r2SCAN predicts that the (010) surface of BaCF (space group C2/m) (4.3 Å film) has a specific surface energy of 0.51 J/m2.
rVV10 predicts that a Nb(Zr) center (next to 4 S and 2 Se) in ZrSSe (space group Pm, No. 6) (1 in every 8 substituted) (remark: doubtful) has a total magnetization of the cell of 1 Bohr magnetons and a highest spin moment of any atom of 0.508 Bohr magnetons.
r2SCAN predicts that a C(O) center (site 2 of 2) in NaBaTa2O6 (space group C2/m, No. 12) (1 in every 18 substituted) has an average DOS within approximately ±0.4 eV of the Fermi level of 0.124 states/eV per atom.
r2SCAN gives Ti3TaWC5 (space group R3m) an average DOS within approximately ±0.4 eV of the Fermi level of 0.284 states/eV per atom.